First-principles data

## HHgCl3 [P-1, No. 2]
HSE06+D3 results
a-axis lattice constant: 4.069 Å
b-axis length: 7.612 Å
c-axis lattice parameter: 9.314 Å
density ρ: 3.761 g cm⁻³
average nearest-neighbor distance: 1.904 Å
shortest Cl–neighbor distance in the first coordination shell: 1.287 Å

## TiRhCoNi [Pmmm]
SOGGA11 results
average volume per atom: 13 A^3/atom

## Ca2Pd2In [Immm]
GGA-PBEsol results
softest optical mode frequency at q = 0 (negative if unstable): 72.49 cm⁻¹
electron-phonon coupling constant λ: 0.279
300 K electron mean free path: 10.70 nm

## CaAuSb [P63mc, No. 186], uniaxial strain ∥ [1-100]: -1.2%
sX-LDA results
calculated band-gap energy: 0.0 eV